Simulation summary

Q: What does TASK give for an O vacancy near the interface of amorphous Al2O3 on SnO(001) (6.1 Å into the amorphous Al2O3 from interface 2, at a site bonded to 3 Al) (remark: one site in one model; not converged with the cell's size; a lower structure may be missing; the same calculation in HSE06 missed its lab check)?
A: The Fermi level position above the SnO VBM where the stable charge state changes between +2 and 0 is 0.36 eV.